Computed values

Crystal  System  Method  Remark  Core-level Mo 3d5/2 binding energy (from the Fermi level, calibrated to one measured line) [eV]  Core-level Mo 3d5/2 binding-energy shift (relative to the substrate's own line) [eV]
Mo(110) with half a monolayer of O adsorbed at three-fold hollows in a (2×1) pattern  surface Mo atom (bonded to 2 O and 10 Mo, and to N of the adsorbate; 1.0 Å below the adsorbate-free surface's top heavy atom) beside the adsorbed product of the step SiMe3(NMe2) → SiMe3* + NMe2*, coverage 0.89 × 10¹⁴ cm⁻²  PBEsol ΔSCF on r2SCAN+rVV10 geometries  its lab check passed, but had no case like this; the product may have lower forms  228.26  0.36